Computed values

AuScSe$_2$ in R$\bar{3}$m
functional: r2SCAN+rVV10
V$_{zz}$(Au): -40.6 ×10²¹ V/m²
η of the EFG at Au: 0.00
absolute value of eQV_zz/h at the gold nucleus: 537 MHz
Au NQR frequency ν$_{NQR}$ (highest line): 269 MHz

Au$_2$Cl$_3$IK$_6$ in C2/m
functional: r2SCAN+rVV10
V$_{zz}$(Au): 4.14 ×10²¹ V/m²
η of the EFG at Au: 0.23
absolute value of eQV_zz/h at the gold nucleus: 54.8 MHz
Au NQR frequency ν$_{NQR}$ (highest line): 27.6 MHz

osmium diantimonide (OsSb$_2$) in Pnnm
functional: r2SCAN
V$_{zz}$(Os): 35.3 ×10²¹ V/m²
η of the EFG at Os: 0.61
absolute value of eQV_zz/h at the osmium nucleus: 735 MHz
Os NQR frequency ν$_{NQR}$ (highest line): 389 MHz

CaIrO$_6$Sr$_3$ in R$\bar{3}$c
functional: r2SCAN
V$_{zz}$(Ir): -28.7 ×10²¹ V/m²
η of the EFG at Ir: 0.37
absolute value of eQV_zz/h at the iridium nucleus: 565 MHz
Ir NQR frequency ν$_{NQR}$ (highest line): 289 MHz

AuSiYb in Imm2
functional: r2SCAN
V$_{zz}$(Au): 35.9 ×10²¹ V/m²
η of the EFG at Au: 0.12
absolute value of eQV_zz/h at the gold nucleus: 475 MHz
Au NQR frequency ν$_{NQR}$ (highest line): 238 MHz

HgInVCl6 in C2
functional: r2SCAN+U+rVV10
V$_{zz}$(Hg): -2.05 ×10²¹ V/m²
η of the EFG at Hg: 0.08
absolute value of eQV_zz/h at the mercury nucleus: 19.2 MHz
Hg NQR frequency ν$_{NQR}$ (highest line): 9.62 MHz

CeYCu2O2Se2 in P4mm
functional: r2SCAN
V$_{zz}$(O): -1.23 ×10²¹ V/m²
η of the EFG at O: 0.21
absolute value of eQV_zz/h at the oxygen nucleus: 0.763 MHz
O NQR frequency ν$_{NQR}$ (highest line): 0.227 MHz

BaCa$_2$Zn in P4mm
functional: r2SCAN
V$_{zz}$(Zn): 0.24 ×10²¹ V/m²
η of the EFG at Zn: 0.00